{"formula": "Zr2TiS6", "sg": "No. 164", "case": "neutral zirconium antisite on the titanium site, 36-atom host supercell", "xc": "BEEF-vdW", "calculated largest eigenvalue gap in the neighborhood of the Fermi level [eV]": 0.466, "calculated gap between the highest occupied and lowest unoccupied levels [eV]": 0.466}
{"formula": "tetragonal spinel ZnV2O4", "case": "copper-for-zinc substitution, 1/4 substitution", "xc": "SOGGA", "remark": "not the ground state", "density of states within about 0.4 eV of the Fermi energy [states/eV per atom]": 0.683, "DOS spin polarization near E_F [%]": 77.61, "net spin magnetization integrated over the cell [μB]": 14.51, "maximum site-projected spin moment [μB]": 1.650}